Computed values

With HSE06, we obtain for RbK3Mg2Sn2 intermetallic [Pm] a computed smallest direct gap of 0.77 eV, a computed band gap including spin-orbit coupling of 0.45 eV and a computed minimum direct band gap with spin-orbit coupling of 0.73 eV.